crystal	space group	system	method	remark	result
amorphous indium zinc oxide (In:Zn = 1:1 in atomic ratio) with interstitial hydrogen	-	9-site average, hydroxyl O surrounded by 2 In and 1 Zn	hybrid DFT (HSE06)	a learned potential made the glass; not checked against measurements	lowest barrier for a single proton hop to another O in the +1 charge state 0.63 eV
bare Cu(100) surface	-	ordered monolayer of the thiol C4H10S (R-SH → RS* + ½ H2, R = butyl), surface density 5.26 molecules per nm², 2 in each cell	rev-vdW-DF2	this kind of calculation missed its lab check; without the metal adatoms that real thiolates bind	z$_{max}$(molecules) − z$_{max}$(uncoated surface), excluding H atoms 6.4 angstrom
low-density amorphous InGaZnO$_{4}$ (5.53 g/cm³)	-	Zn atom (bonded to 4 O; 3.42 Å from the defect) at interstitial H (charge +1; as a hydroxyl; nearest metals Zn at 2.6 Å, In at 2.7 Å, In at 2.8 Å, Ga at 3.2 Å and Ga at 3.2 Å)	DFT (r2SCAN)	such values missed their lab check; a learned potential made the glass; includes a lasting rearrangement of the glass	C_Q(⁶⁷Zn) 38.9 MHz; asymmetry η$_{Q}$ of the quadrupole coupling tensor 0.15
Ti substituting for Rh at the Σ5 (310)[001] symmetric tilt grain boundary in CsCl-type RhAl	-	substituting on the most compressed Rh site, one solute atom per 0.84 nm²	DFT (r2SCAN)	not checked against measurements	segregation energy from substitutional solution in the RhAl bulk (negative when the solute is bound) -0.12 eV
gaseous GeCl2(OH)2	-	name: dichlorodihydroxygermane	r²SCAN-D4//ωB97X-D3(BJ)	not checked against measurements	vertical ionization energy 11.06 eV; AIE 10.87 eV; adiabatic EA 1.49 eV; vertical photodetachment energy of the anion 3.36 eV
gas-phase dissociative electron attachment e⁻ + SnMe3(dmp) → SnMe3 + dmp⁻	-	dmp: 3-dimethylaminopropyl	PBE0-D3(BJ)//ωB97X-D3(BJ)	not checked against measurements	thermochemical threshold E$_{th}$(0 K) 2.91 eV
polar o-phase of ZrO$_{2}$ (Pca2₁)	-	film orientation (111), biaxial strain +2%, domain state: single, tensor axes: 1 = long axis, 3 = P direction from the fluorite reference	DFT-LDA	not checked against measurements	clamped-film piezoelectric coefficient d$_{33}$,f along the film normal -0.52 pm/V
pristine TiN(100)	-	reaction Ru(EtCp)2 → C14H17Ru* + H* (by C-H scission, on the surface's metal atoms; Ru(EtCp)2 = bis(ethylcyclopentadienyl)ruthenium) at a full inhibitor layer of acetic acid (bound by AcOH → C2H3O2* + ½ H2; 5.6 per nm²), 1.78 nm² supercell	optB88-vdW//r²SCAN+rVV10	not checked against measurements; from a constrained structure, not a true saddle	transition-state level, with the zero of energy at the separated reactants 2.50 eV; activation barrier from the adsorbed state 3.26 eV; transition-state energy difference between the inhibited and uninhibited surfaces (inhibited − uninhibited, each at its best site) 2.28 eV
Tl$_{2}$Pt	No. 140	at the r2SCAN equilibrium geometry	r²SCAN + Boltzmann transport with a constant mean free path	this method missed its lab check; a component's sign depends on the scattering that is assumed	ordinary R$_{H}$ (B ∥ a, B → 0, 295 K) -3.01 ×10⁻¹⁰ m³/C; low-field ordinary Hall coefficient R$_{H}$ at 295 K for B ∥ c -6.32 ×10⁻¹⁰ m³/C; orientationally averaged weak-field ordinary Hall coefficient at 295 K -4.11 ×10⁻¹⁰ m³/C
clean Ir(111) surface	-	Cl atom (bonded to 3 Ir of the surface) of reacted WOCl4 (split into Cl3OW (on Ir) and Cl (on Ir)), adsorbed at an areal density of 0.98/nm²	r²SCAN ΔSCF on r²SCAN+rVV10 geometries	not checked against measurements; other products may be lower	Cl 2p3/2 core-electron binding energy shift (ΔCEBE) relative to Cl bound to W in an isolated WOCl$_{4}$ molecule once the adsorbate-free substrate's work function is added -1.74 eV; Cl 2p3/2 binding-energy shift excluding final-state relaxation, relative to Cl bound to W in gaseous WOCl$_{4}$ and aligned to the vacuum level by adding the adsorbate-free work function 1.30 eV; Cl 2p3/2 final-state shift (screening part only) vs. W-bonded Cl in WOCl$_{4}$(g), after adding the adsorbate-free surface work function -3.04 eV
Ruddlesden-Popper Ca2TiO4	-	stress-free, space group Pbca, the ideal Ruddlesden-Popper cell's axes a ≤ b	PBEsol on r²SCAN+rVV10 geometries	this method missed its lab check	ε$_{∞}$,aa 5.15; bb component of the electronic dielectric tensor 5.15; ε$_{∞}$ along c 4.84
ZnO (P63mc) with Ge on 2.08% of the Zn sites (8.8×10²⁰ cm⁻³)	-	periodic array of neutral dopants, at the undoped r2SCAN lattice, no spin-orbit coupling	TASK on r²SCAN geometries	not checked against measurements; the Fermi level is uncertain	Fermi level relative to the conduction band minimum 1.412 eV
gaseous 2,2,2-trifluoroethanol (CF3CH2OH)	-	C atom (bonded to 3 F and C), isolated gas-phase molecule	r²SCAN ΔSCF on r²SCAN+rVV10 geometries	-	C 1s photoelectron peak position on a vacuum-referenced binding-energy scale calibrated with one experimental line 298.49 eV; C 1s binding energy shift relative to C bonded to 4 H in gas-phase CH$_{4}$ 7.65 eV; initial-state contribution to the C 1s core-level shift relative to C bonded to 4 H in gas-phase CH$_{4}$ 7.57 eV; screening term in ΔE$_{B}$(C 1s) relative to C bound to 4 H in CH$_{4}$(g) 0.08 eV
Al(CH3CH(CH2)CH3)2(N(CH3)2) adsorbed on Al-terminated γ-TiAl(110)	-	-	rev-vdW-DF2	-	carbon–nitrogen bond length in the adsorbate 1.48 angstrom
zinc-blende BN	-	B$_{i}$ defect, charge 0, spin 1/2, about C2v symmetry, nucleus: B with 3 N at 1.54 to 1.57 Å and 1 B at 1.55 Å, 2.33 Å from the atom with the most spin, mean of 2 alike	hybrid DFT (HSE06)	in a test radical the isotropic part was over 25% off the all-electron value	smallest-magnitude principal value of the ¹¹B hyperfine tensor 78.6 MHz; middle ¹¹B hyperfine tensor eigenvalue (ordered by magnitude) 79.3 MHz; ¹¹B principal hyperfine component A$_{zz}$ (largest in magnitude) 127 MHz; core contribution to A$_{iso}$(¹¹B) -18.2 MHz
Ga2Al≡N• dangling-bond center near the Al$_{2}$O$_{3}$/Al$_{0.25}$Ga$_{0.75}$N(0001) interface	-	d = 1.3 Å into Al$_{0.25}$Ga$_{0.75}$N, interface 2: N-polar Al$_{0.25}$Ga$_{0.75}$N(000$\bar{1}$)/Al$_{2}$O$_{3}$	hybrid DFT (HSE06)	one site in one model; this method missed its lab check	isotropic hyperfine coupling constant A$_{iso}$ of the 14N nucleus with the most spin density, charge state 0 30.6 MHz
gaseous Si(nBu)F3⁻	-	doublet, anion of: butyltrifluorosilane	ωB97X-D3(BJ)	the ion is at best metastable	zero-point vibrational energy 3.552 eV
gas-phase reaction AlCl3 + HF → AlFCl2 + HCl	-	-	transition-state theory on ωB97M-V//PBE0-D3(BJ)	not checked against measurements; the saddle lies below the separated products; the reactants first form a complex; the barrier from the reactants' complex may be much higher	log10 of the pseudo-first-order rate coefficient (s⁻¹) at 300 °C under 100 Pa of the co-reactant 6.7; log10 of the pseudo-first-order rate coefficient (s⁻¹) at 400 °C under 100 Pa of the co-reactant 6.2
SiH$_{3}$Br adsorbed on the Si-terminated C54 TiSi$_{2}$(111) surface	-	-	rev-vdW-DF2	this method missed its lab check on binding energies; a pose with a barely broken bond is lower; some starts fell apart, so it may be short-lived	adsorption free energy in the harmonic approximation at 200 °C and 10 Pa 0.79 eV; adsorption free energy in the harmonic approximation at 300 °C and 10 Pa 1.01 eV; adsorption free energy in the harmonic approximation at 400 °C and 10 Pa 1.22 eV
Si$_{28}$B$_{6}$P$_{4}$O$_{75}$ model of BPSG with three B and two P for every 14 Si	-	reaction P-O + H2O → P-OH + H-O of one molecule with one P-O bond, at one 1.58 Å bond between the attacked P (bonded to 4 O) and the leaving O (bonded to 1 P and 1 Si, bond angle 131°), selected for its low transition state	PBE0-D3(BJ) on r²SCAN+rVV10 geometries	not checked against measurements; the glass is a bond-switching model; other bonds change too	energy of the unreacted molecule adjacent to the bond vs. the isolated molecule and guest-free glass -0.56 eV
short-circuited Au(111)/Pca2_1-HfO$_{2}$(001)/Au(111) heterostructure	-	film: 8 cation layers, single domain, electrodes: FCC Au strained to film, interfaces: abrupt, polarization reference: cubic fluorite	LDA on r²SCAN+rVV10 geometries	not checked against measurements; an electrode reconstructed	E$_{z}$ in the film (+z along the out-of-plane polarization) -0.1 MV/cm
amorphous In-Ga-Zn oxide (In:Ga:Zn = 4:1:1)	-	Ga atom (with a share of the trapped electrons; neighbours O at 1.83, 1.87 and 1.93 Å; nearest metal Zn at 2.74 Å; 1.57 Å from the defect) at an O vacancy (charge 0; the missing O was bonded to 1 In, 1 Ga and 2 Zn; nearest metals Ga at 1.6 Å, In at 1.7 Å, Zn at 2.4 Å, Zn at 2.5 Å and Zn at 3.5 Å)	LAK ΔSCF on r²SCAN geometries	not checked against measurements; a learned potential made the glass	ΔE$_{B}$(Ga 2p) with respect to the pristine-film Ga average -0.42 eV
a-Ga-Zn-O (cation ratio Ga:Zn = 1:5)	-	H atom (neighbours Ga at 1.59 Å (which has 3 O), Zn at 1.77 Å (3 O); nearest O at 2.73 and 2.84 Å) at an O vacancy holding two H (charge 0; as two H on metals; the missing O was bonded to 2 Ga and 1 Zn; nearest metals Ga at 1.7 Å, Zn at 1.9 Å, Ga at 2.9 Å, Zn at 3.4 Å and Zn at 3.6 Å)	HSE06 on r²SCAN geometries	such values missed their lab check, which had only other elements; a learned potential made the glass; includes a lasting rearrangement of the glass	²H quadrupolar coupling constant (C_Q) 0.093 MHz; asymmetry η$_{Q}$ of the quadrupole coupling tensor 0.15
a-MoO$_{3}$ with 4.1 OH/nm² (Mo native oxide model)	-	reaction AcOH → OAc* + H* (by O-H scission; AcOH = acetic acid), 1.46 nm² supercell	ωB97M-V//r²SCAN+rVV10	not checked against measurements; one patch of a glass that a learned potential made	ΔE$_{r}$ for forming the adsorbed products from the non-interacting reactants -0.54 eV
gas-phase reaction GaH2 → GaH + H	-	-	a collision-limit estimate on CCSD(T)//PBE0-D3(BJ)	not checked against measurements	upper-bound log10 k(p→∞) at 200 °C, with k in s⁻¹ -2.1; upper-bound log10 k(p→∞) at 300 °C, with k in s⁻¹ 0.9; upper-bound log10 k(p→∞) at 400 °C, with k in s⁻¹ 3.1
clean Pd(111) surface	-	-	r²SCAN on r²SCAN+rVV10 geometries	-	vacuum work function 5.28 eV
a-In-Ga-O (cation ratio In:Ga = 3:1)	-	In atom (bonded to 6 O at 2.11 to 2.51 Å), sample 1, generated by quenching, no defect introduced	r²SCAN with semicore states	such values missed their lab check, which had only other elements; a learned potential made the glass	QCC C_Q for In-115 271 MHz
amorphous SiBCN (hydrogen content 8 at.%, cell composition Si$_{28}$B$_{24}$N$_{54}$C$_{8}$H$_{10}$)	-	reaction B-N + H2O → B-OH + H-N of one molecule with one B-N bond, at one 1.44 Å bond picked for a low product, with the attacked B bonded to 2 N and 1 C, and the leaving N to 1 H and 2 B at angles of 104° and 114° to the bond	PBE0-D3(BJ) on r²SCAN+rVV10 geometries	the same calculation in r2SCAN+rVV10 missed its lab check on reaction energies; the glass is a bond-switching model; this glass's gap and easiest reactions may be those of defects	reaction energy relative to the gas-phase molecule and the pristine glass (negative = exothermic) -2.34 eV
P-substituted 2H-WSe$_{2}$ (P63/mmc, 1.56% of Se replaced, N_P = 5.0×10²⁰ cm⁻³)	-	layered bulk, neutral dopants in a periodic supercell, undoped r2SCAN+rVV10 lattice parameters, without SOC	TASK on r²SCAN+rVV10 geometries	the same calculation in HSE06 missed its lab check	rigid-band optical effective mass of the undoped host along the c axis at the same hole density 1.17 mₑ; Drude optical mass transverse to c for the rigid valence bands of the undoped host with the same number of holes 0.732 mₑ
MoO(H$_{2}$O)N/β-Mo$_{2}$N(001) (mixed Mo/N termination)	-	-	rev-vdW-DF2	this method missed its lab check	energy of formation from Mo(s), NH$_{3}$(g), H$_{2}$O(g) and H$_{2}$(g) -1.40 eV
Al(CH$_{3}$)Cl* fragmentation step giving AlCl* + CH$_{3}$* on an Mo(321) slab	-	-	optB88-vdW//rev-vdW-DF2	this method puts whole depositions too far uphill	ΔE$_{rxn}$ (species adsorbed separately) -0.76 eV
Ru(PF$_{2}$)(PF$_{3}$) on the (0001) surface of ruthenium	-	-	rev-vdW-DF2	this method missed its lab check	energy of formation from Ru(s), HF(g), PH$_{3}$(g) and H$_{2}$(g) -4.63 eV